Computed values

DFT (PBEsol) gives tetragonal Ca2TiGeO6 (I4/m) (remark: doubtful: the cell and its end members may not have kept one structure) a mixing enthalpy with respect to I4/mcm CaTiO3 and I4/mcm CaGeO3 of -23.08 meV atom⁻¹.